When a (110) slab of In$_2$Co$_3$O$_8$ (C2/m) (t$_{film}$ = 14.8 Å) is calculated with HISS, the net moment is 0.18 μB per atom.
When a (11$\bar{2}$0)-oriented slab of CuCo$_3$ (~7 Å slab cut parallel to {110} of the cubic parent structure, with Pt occupying the outermost Cu sites) is calculated with BEEF-vdW, the work function is 4.84 eV.